Computed values

Crystal & System & Theory & Remark & Formation energy for EF in the middle of the band gap [eV] \\
\hline
ν-SmBO3 & V_O, Wyckoff position 2i (0.03, 0.03, 0.77), at the chemical potential limit that most favours the defect & r²SCAN with HSE06 band edges & further charges may be stable & 0.78 \\